Within r2SCAN+rVV10, one Pt adatom on strained Cu(110) (ε_xx = ε_yy = +1.5%) (remark: this method missed its lab check on metal adatoms) is found to have an adsorption energy from the free atom (negative if bound) of -5.840 eV.